Calculated properties

Q: What does HISS give for the Ga_Al defect near the Al2O3-on-Al0.25Ga0.75N(0001) interface (Al2O3/Al0.25Ga0.75N interface #1 (Ga-polar, (0001)), 4.8 Å on the amorphous Al2O3 side, bonded to 4 O) (remark: one site in one model; shallow levels aren't counted)?
A: The lowest-energy charge state with the Fermi level at the Al0.25Ga0.75N valence band edge is 0.00 e and the q (EF at Al0.25Ga0.75N CBM) is -2 e.

Q: What does HSE06 give for Ga substituting for Si near the Si3N4/Al0.25Ga0.75N interfaces on both polar faces (5.6 Å into a-Si3N4 from interface 1, where Si3N4 meets the metal-polar (0001) face of Al0.25Ga0.75N, site with 4 bonds to N) (remark: one site in one model; shallow levels aren't counted; includes a wider rearrangement of the stack)?
A: The lowest-energy charge state with the Fermi level at the Al0.25Ga0.75N valence band edge is 1 e and the q (EF at Al0.25Ga0.75N CBM) is -1 e.